Calculated properties

Within DFT-LDA, TaSn2S5Se in Cm, #8 is found to have an average DOS within approximately ±0.2 eV of the Fermi level of 0.214 states/eV per atom.

a (100)-oriented ordered PtGe0.5Si0.5 surface in Pmn21, #31 (5.4 Å film) was studied in DFT (PBEsol), where its average DOS within approximately ±0.2 eV of the Fermi level equals 0.468 states/eV per atom.

Within r2SCAN+rVV10, ditantalum nitride in P-31m, #162 is found to have an average DOS within approximately ±0.4 eV of the Fermi level of 0.345 states/eV per atom.

A nanosheet of Bi2Sb2SeSTe4 was studied in PBE+D3(BJ) (remark: doubtful: it includes the strain energy of another functional's geometry), where its E_form equals -0.17 eV/atom.

Within DFT (PBE), P_S in Al4Te2SeS in Pm, #6 (1 in 4) (remark: doubtful: the moment doesn't fit the electron count, so bands are partly filled on this k-mesh) is found to have a net magnetic moment of the simulation cell (spin only) of 0.885 μ_B and a largest single-site spin moment (m_max) of 0.159 μ_B.

Mn_Ru in full-Heusler TiAlRu2 (1 in 16) was studied in DFT (PBEsol) (remark: doubtful), where its electron spin polarization in an energy window around EF equals -5.08 %.

B substituting for C in Hf5C2N3 in C2/m (1 in 6) was studied in DFT (PBEsol), where its ΔE_sub equals 1.07 eV.

As_Sb× in Cu2Mn2AsSb in P4mm, #99 (24-atom cell) was studied in DFT-LDA, where its average DOS within approximately ±0.4 eV of the Fermi level equals 0.402 states/eV per atom, its electron spin polarization in an energy window around EF equals -0.10 %, its net magnetic moment of the simulation cell (spin only) equals 0.552 μ_B and its largest single-site spin moment (m_max) equals 3.751 μ_B.

BaYbPBr in R3m, #160 was studied in DFT (PBE) (remark: 4f levels left out), where its computed energy gap equals 1.39 eV.

A neutral Se vacancy in W2SeTe3 in P3m1 (24-atom cell) was studied in rev-vdW-DF2, where its average displacement of first-nearest-neighbor atoms away from the defect site equals -0.096 angstrom and its largest displacement magnitude among host-lattice atoms equals 0.116 angstrom.

N_C in HfMoC in P3m1, #156 (1 in 9) was studied in DFT (PBE), where its a-axis length equals 3.135 angstrom, its unit-cell parameter c equals 4.988 angstrom, its average bond length at the dopant site (6 nearest neighbors) equals 2.197 angstrom and its relative change in mean atomic volume equals -0.255 %.

Within r2SCAN meta-GGA, wurtzite gallium antimonide is found to have a volume of 28.8 Å^3/atom.